First-principles data

CaPdBi3 in Amm2, No. 38; r2SCAN+rVV10; reflectivity at 450 nm: 52 %; reflectivity at 550 nm: 64 %; reflectivity at 633 nm: 69 %; reflectivity at 650 nm: 69 %
Rh2CrAl in P4/mmm, No. 123; r²SCAN; ⟨V_Bader⟩(Rh): 19.4 Å3; ⟨V_Bader⟩(Cr): 9.9 Å3; ⟨V_Bader⟩(Al): 5.6 Å3